Calculated properties

Formula	Symmetry	System	Theory	Remark	Result
Li4Ca(BO3)2	Pnnm	holes	HSE06+SOC	The holes are so heavy that they may hop rather than move in bands, which the calculation assumes	Seebeck coefficient at 900 K (doping 1e+18 per cm³) 920 μV/K; Seebeck coefficient at 900 K (doping 1e+19 per cm³) 722 μV/K; Seebeck coefficient at 900 K (doping 1e+20 per cm³) 523 μV/K; Seebeck coefficient at 900 K (doping 1e+21 per cm³) 324 μV/K
FeAsSe	P21/c	at 300 K	r2SCAN	-	median free path (heat carriers) 69 nm; median speed (heat carriers) 3.3 km/s; median lifetime (heat carriers) 20 ps